compound, symmetry, method, remark, result
Sc2AlInN4, Pmm2, DFT (PBEsol), doubtful, hole effective mass (harmonic mean over directions) 0.583 m₀
Ta3Nb3C2N4, Cm, DFT (PBE), -, average distance from Ta to its 3 nearest neighbors 2.144 Å; average distance from Nb to its 3 nearest neighbors 2.148 Å